Compound & Symmetry & Case & Functional & Remark & Result \\
\hline
(10$\bar{1}$0) hexagonal AlNi$_5$ surface & P$\bar{6}$2m, no. 189 & 7.4-Å-thick slab & HISS & - & net magnetic moment 0.7 μB/atom \\
(010) orthorhombic Ni$_2$Y$_3$Si$_2$ surface & Immm, no. 71 & 4.1-Å-thick slab & HSE06 & - & work function 3.3 eV \\
orthorhombic Cu$_4$Sr$_2$GeAs$_3$ & C222, no. 21 & Ca$_{Sr}$ defect, substitution level 1/6 & MACE-MPA-0 (machine-learned potential) & - & substitution energy 0.1 eV \\
monoclinic Bi$_2$Sb$_2$STe$_5$ & P2/m, no. 10 & ultrathin sheet, thickness 1 layer & HSE06+D3 & - & calculated band gap 1.1 eV \\
triclinic Hg$_2$Cd$_3$STe$_4$ & P1, no. 1 & - & vdW-DF2 & doubtful: it includes the strain energy of another functional's geometry & formation energy -0.2 eV/atom \\
monoclinic In$_2$BaO$_4$ & P2$_1$/m, no. 11 & Pb$_{In}$ defect (site 1 of 2), substitution level 1/8 & HSE06 & doubtful: it includes the strain energy of another functional's geometry & substitution energy 2.8 eV \\
HfZrCN & I-4m2 & B substituting for C, 1 in 8 & PBEsol & - & substitution energy 0.8 eV \\
rhombohedral ZnMg$_5$O$_6$ & R32, no. 155 & - & r2SCAN & - & lattice constant a 6.023 Å; lattice constant c 12.66 Å \\
Ag5Cu3 & Pmm2 & - & MACE-MPA-0 (machine-learned potential) & - & shear modulus (Hill average) 28.51 GPa; Young's modulus (Hill average) 77.61 GPa; Poisson's ratio (Hill average) 0.361; longitudinal speed of sound in a polycrystal 3.704 km/s; transverse speed of sound in a polycrystal 1.728 km/s; elastic Debye temperature 230.5 K \\
TaVGe & P-62m & - & PBEsol & - & density of states within about 0.4 eV of the Fermi level 0.755 states/eV per atom; spin polarisation near the Fermi level -14.79 %; largest spin moment on one atom 0.889 μB \\
SnZrTe$_2$S$_2$ & - & ultrathin sheet & PBEsol & doubtful: the cell and its end members may not have kept one structure & energy of mixing from ZrSnTe4 and ZrSnS4 as such sheets 41.52 meV/atom \\
monoclinic HgO & C2/c, no. 15 & V$_{Hg}^{×}$ defect, 36-site supercell, μ_Hg at the Hg-rich limit & rVV10 & - & formation energy 2.4 eV \\
tetragonal SnZn$_2$SiN$_4$ & I$\bar{4}$, no. 82 & Fe$_{Sn}$ defect, substitution level 1/5 & MACE-MPA-0 (machine-learned potential) & - & substitution energy 1.0 eV \\
(100) orthorhombic NiTlO$_3$ surface & Pnma, no. 62 & 5.3-Å-thick slab & r2SCAN & - & electron affinity 6.0 eV \\
orthorhombic Al$_6$Ni$_3$Ti & Amm2, no. 38 & - & r2SCAN & - & density of states within about 0.4 eV of the Fermi level 0.470 states/eV per atom \\
Pb2Sn2SSe3 & R-3m & neutral S vacancy, 32-atom cell, from the pure elements & r2SCAN & - & formation energy 2.4 eV \\
stannite SnMnCu$_2$Se$_4$ & I$\bar{4}$2m, no. 121 & Pb$_{Sn}$ defect, substitution level 1/4 & r2SCAN & - & density of states within about 0.4 eV of the Fermi level 0.211 states/eV per atom; spin polarisation near the Fermi level 36.59 %; net spin moment of the cell 19.12 μB; largest spin moment on one atom 4.373 μB \\
Ag4Cl3Br & I-42m & S substituting for Cl (site 2 of 2), 1 in 12 & r2SCAN & - & calculated widest gap near the Fermi level 1.328 eV; calculated gap between filled and empty levels 0.000 eV \\
(100) tetragonal RhLaMgGe$_2$ surface & I$\bar{4}$m2, no. 119 & 6.2-Å-thick slab & EV93 & - & calculated band gap 0.0 eV \\
monoclinic GeSi$_5$ & P2/c, no. 13 & - & r2SCAN & - & calculated band gap 0.7 eV \\
monoclinic Al$_3$B$_2$P$_4$As & Cm, no. 8 & Ge$_{Al}$ defect (next to 1 As and 3 P), substitution level 1/21 & r2SCAN & - & lattice constant a 12.20 Å; lattice constant b 3.591 Å; lattice constant c 8.901 Å; mean distance from the doped site to its 4 nearest neighbours 2.358 Å; change in volume per atom -0.242 % \\
trigonal HfY$_2$P$_3$ & P$\bar{3}$m1, no. 164 & Er$_{Y}$ defect, substitution level 1/8 & r2SCAN & - & density of states within about 0.4 eV of the Fermi level 0.330 states/eV per atom; spin polarisation near the Fermi level -30.76 %; net spin moment of the cell 2.643 μB; largest spin moment on one atom 2.662 μB \\
(010) β-CdUO$_4$ surface & - & 14.1-Å-thick slab & HSE06 & - & calculated band gap 3.8 eV \\
(110) tetragonal Pt$_3$Rh$_5$ surface & P4/mmm, no. 123 & 9.6-Å-thick slab & optB88-vdW & doubtful & density of states within about 0.2 eV of the Fermi level 1.777 states/eV per atom \\